Simulation summary

compound, system, functional, remark, result
clean Al(110) surface after addition of 4.4 O/nm², "recoil ejection of AlO from the surface, kick along the outward normal to the group AlO as a whole with ligands that it shared with its neighbours, which has 1 Al-Al, 3 Al-O and 1 O-Al bonds to the surface and whose Al lies 0.94 Å below the highest atom, 0.90 nm² cell at 0 K, one trajectory after a recoil of 11.85 eV, the departing fragment being the kicked atoms with any ligands that hung on them, less any that have broken away", r²SCAN molecular dynamics, -, rise of the departing fragment (at 7.54 fs) 0.53 Å; rise of the departing fragment (at 16.08 fs) 1.06 Å; rise of the departing fragment (at 26.17 fs) 1.56 Å; rise of the departing fragment (at 40.06 fs) 2.05 Å; rise of the departing fragment (at 62.56 fs) 2.51 Å; rise of the departing fragment (at 83.57 fs) 3.04 Å
α-quartz SiO2(0001) hydroxylated with 9.7 geminal silanols per nm², "recoil ejection of Si(OH)2 from the surface, kick along the outward normal to the group Si(OH)2 as a whole, which has 2 Si-O bonds to the surface and whose Si lies 1.00 Å below the highest atom, 1.44 nm² cell at 0 K, one trajectory after a recoil of 17.04 eV, the departing fragment being the kicked atoms with any ligands that hung on them, less any that have broken away", r²SCAN molecular dynamics, "may be off, as the trajectory didn't conserve energy well", rise of the departing fragment (at 183.05 fs) 3.51 Å; rise of the departing fragment (at 254.7 fs) 4.00 Å; rise of the departing fragment (at 310.47 fs) 4.51 Å
bare m-HfO2(-111) surface, "recoil ejection of Hf from the surface, kick 25° from the outward normal at a random open azimuth to the Hf atom, which has 6 Hf-O bonds to the surface and lies 0.91 Å below the highest atom, 1.31 nm² cell at 0 K, one trajectory after a recoil of 28.91 eV, the departing fragment being the kicked atoms with any ligands that hung on them, less any that have broken away", r²SCAN molecular dynamics, "may be off, as the trajectory didn't conserve energy well", rise of the departing fragment (at 304.28 fs) 6.52 Å; rise of the departing fragment (at 346.73 fs) 7.02 Å